Calculated properties

hybrid DFT (HSE06) predicts that InGa5NPAs4 (Pmm2) has a calculated band gap Eg of 0.55 eV.
DFT (PBEsol) gives BaGa3Sn (I4mm) a wavenumber of the lowest-lying optical phonon at the Brillouin zone centre (negative if imaginary) of 52.96 cm⁻¹.
hybrid DFT (HSE06) gives ordered ZnS0.5Te0.5 (I-42d, #122) a V/N of 24.1 A^3/atom.
GFN1-xTB (tight binding) predicts that Zr3S2Se4 (P-3m1, #164) (+1% biaxial strain in the (0001) plane) (remark: doubtful: it relaxed to a cell whose proportions differ from the given one's by over 8%) has a wavenumber of the lowest-lying optical phonon at the Brillouin zone centre (negative if imaginary) of 19.13 cm⁻¹.
hybrid DFT (HSE06) gives In2TiAlSb2P2 (P1, #1) a largest on-site spin moment of 0.874 Bohr magnetons.
PET-OMAD-S (machine-learned potential) predicts that TaW2B6 (R-3m) (-1% uniaxial strain along [11-20]) (remark: without LO-TO splitting) has a highest phonon wavenumber at q = 0 (without LO–TO splitting) of 900 cm⁻¹.
DFT (r2SCAN) predicts that intermetallic TiIrNiZn (I-4m2, #119) has an enthalpy of formation of -0.62 eV per atom.
DFT (r2SCAN) gives HgIn4As4Se (R3m, #160) a V/N of 28.7 A^3/atom.